[PBEsol] Bi2SnMg [No. 122], Pb_{Sn}, Pb doping level: 25%: calculated energy of the lowest unoccupied state relative to the highest occupied state = 0.000 eV